Within DFT-PBEsol, the (100) surface plane of Al5Co2Hf [I4/mmm] (d_slab = 5.9 Å) is found to have a theoretical E_g of 0.00 eV.

AgBC4N4 [P-43m] was studied in DD-r2SCANH, where its theoretical E_g equals 8.51 eV.

Within hybrid DFT (HSE06), Al5P2Sb3 [R3m] is found to have a theoretical E_g of 1.01 eV.

Within hybrid DFT (HSE06), the (100) surface of Zr4NiGe [I422] (6.5 Å film) is found to have a theoretical E_g of 0.00 eV.

Within hybrid DFT (HSE06), the (0001) surface plane of SnAu2In2 [P-3m1] (d_slab = 12.8 Å) is found to have a theoretical E_g of 0.00 eV.

Within hybrid DFT (HSE06), the (010) surface of Na2HOBr [P21/m] (5.6 Å film) is found to have a theoretical E_g of 4.36 eV.

Within HSEsol, the (10-10) surface plane of Cu5Au [P-62m] (d_slab = 15.6 Å) is found to have a theoretical E_g of 0.00 eV.

Within hybrid DFT (HSE06), NiCuAg6La4 [Fmm2] is found to have a theoretical E_g of 0.00 eV.

As measured, bulk Sc5Si3 (P63/mcm) has a band gap of 0 eV (metallic, no gap). The (101) surface plane of Sc5Si3 [I4/mcm] (d_slab = 7.1 Å) was studied in hybrid DFT (HSE06), where its theoretical E_g equals 0.00 eV.

Ga3Al3Ti8 [C2/m] was studied in hybrid DFT (HSE06), where its theoretical E_g equals 0.00 eV.

The (001) surface of Hf3TiIn [Cmcm] (6.5 Å film) was studied in HISS, where its theoretical E_g equals 0.00 eV.

Within hybrid DFT (HSE06), the (10-10) surface of Ti2Ge [P-62m] (11.9 Å film) is found to have a theoretical E_g of 0.00 eV.